Si2CGe (Pmn21) / DFT-LDA / N(E) within ~0.2 eV of EF 0.115 states/eV per atom
Fe2Ni (P-3m1, no. 164), (0001) surface plane, 9.7-Å-thick slab / DFT (PBEsol) / N(E) within ~0.2 eV of EF 1.171 states/eV per atom / spin polarization P close to the Fermi level -71.34 % / maximum local spin moment 2.953 μB
HfVN2 (Pmmn, no. 59) / r2SCAN meta-GGA / N(E) within ~0.2 eV of EF 0.449 states/eV per atom
VWSi4 (C2/m, no. 12), (110) surface plane, 5.9-Å-thick slab / DFT (PBEsol) / N(E) within ~0.2 eV of EF 0.645 states/eV per atom
ZnNiTe2 (P-3m1, no. 164), (10-10) surface plane, 11.0-Å-thick slab / DFT (PBE) / N(E) within ~0.2 eV of EF 0.643 states/eV per atom
Hf3Si2 (P4/mbm, no. 127), (100) surface plane, 7.0-Å-thick slab / r2SCAN meta-GGA / N(E) within ~0.2 eV of EF 1.013 states/eV per atom
NbRh (P4/mmm), (110) surface, 10.0 Å film / r2SCAN meta-GGA / N(E) within ~0.2 eV of EF 0.935 states/eV per atom
La3Mg, thin film exposing the (111) face, around 9 Å in thickness / DFT-LDA / N(E) within ~0.2 eV of EF 1.349 states/eV per atom
Pt3Au (C2/c) / DFT (PBE) / N(E) within ~0.2 eV of EF 1.229 states/eV per atom
CeCu2Ge2 (I4/mmm, no. 139), (100) surface plane, 4.2-Å-thick slab / DFT (PBE) / N(E) within ~0.2 eV of EF 1.518 states/eV per atom / spin polarization P close to the Fermi level 75.74 % / maximum local spin moment 0.868 μB
full-Heusler MnRh2Ge, (110) surface plane, 8.5-Å-thick slab / PW91 / N(E) within ~0.2 eV of EF 0.559 states/eV per atom / spin polarization P close to the Fermi level 22.90 % / maximum local spin moment 4.198 μB
AgCuIn4 (I422), (100) surface, 6.9 Å film / DFT (PBE) / N(E) within ~0.2 eV of EF 0.442 states/eV per atom
Nb2Mo3 (C2/m, no. 12), (100) surface plane, 13.0-Å-thick slab / r2SCAN meta-GGA / N(E) within ~0.2 eV of EF 0.710 states/eV per atom
Ti4AgCu (P4/mmm, no. 123), (110) surface plane, 4.1-Å-thick slab / r2SCAN+rVV10 / N(E) within ~0.2 eV of EF 1.562 states/eV per atom
Ni3Te2 (P21/m, no. 11), (010) surface plane, 3.8-Å-thick slab / DFT (PBE) / N(E) within ~0.2 eV of EF 0.885 states/eV per atom
nickel subsulfide (R32, no. 155), (10-11) surface plane, 12.0-Å-thick slab / DFT (PBEsol) / N(E) within ~0.2 eV of EF 0.495 states/eV per atom
1T-tantalum disulfide (P-3m1, no. 164) / DFT-LDA / N(E) within ~0.2 eV of EF 0.527 states/eV per atom / Fermi-surface average of vF 5.070 10⁵ m/s
Si3CGe2 (I-4m2, no. 119), (100) surface plane, 7.2-Å-thick slab / DFT-LDA / N(E) within ~0.2 eV of EF 0.244 states/eV per atom
ZrTiN (Pmn21) / DFT (PBE) / N(E) within ~0.2 eV of EF 0.498 states/eV per atom
sodium iron arsenide, thin film exposing the (100) face, ~14 Å thick, indexed on the ordered crystal's axes / r2SCAN+rVV10 (remark: doubtful) / N(E) within ~0.2 eV of EF 0.720 states/eV per atom
ZrTiSi4 (C2/m), (001) surface, 21.7 Å film / r2SCAN meta-GGA / N(E) within ~0.2 eV of EF 0.223 states/eV per atom
titanium monoboride (Pnma, no. 62) / r2SCAN meta-GGA / N(E) within ~0.2 eV of EF 0.449 states/eV per atom
ZrSnTe4 (P2/m) / RPBE / N(E) within ~0.2 eV of EF 0.448 states/eV per atom
TaWSi4 (Cmmm, no. 65), (010) surface plane, 4.0-Å-thick slab / r2SCAN+SOC / N(E) within ~0.2 eV of EF 0.942 states/eV per atom
InCo (Pm-3m, no. 221), (110) surface plane, 8.7-Å-thick slab / DFT (PBEsol) / N(E) within ~0.2 eV of EF 1.055 states/eV per atom / spin polarization P close to the Fermi level -41.93 %
V2RhCoGe2 (Pmn21, no. 31), (100) surface plane, 5.6-Å-thick slab / r2SCAN meta-GGA / N(E) within ~0.2 eV of EF 0.859 states/eV per atom
NbGa3 (I4/mmm, no. 139), (100) surface plane, 5.7-Å-thick slab / DFT (PBE) / N(E) within ~0.2 eV of EF 0.721 states/eV per atom
Ga2NAs (Pmn21) / PBEsol+D3(BJ) / N(E) within ~0.2 eV of EF 0.034 states/eV per atom
NbIr3, thin film exposing the (111) face, ~9 Å thick, outermost Ir replaced by Rh / DFT (PBEsol) / N(E) within ~0.2 eV of EF 0.908 states/eV per atom
ordered CuIn0.5Al1.5 (Fmm2, no. 42), (110) surface plane, 4.4-Å-thick slab / DFT (PBE) (remark: doubtful) / N(E) within ~0.2 eV of EF 0.409 states/eV per atom
PtAl (P4/mmm, no. 123), (110) surface plane, 13.5-Å-thick slab / DFT-LDA / N(E) within ~0.2 eV of EF 0.322 states/eV per atom
zinc-blende gallium bismuthide / DFT (PBEsol) / N(E) within ~0.2 eV of EF 0.108 states/eV per atom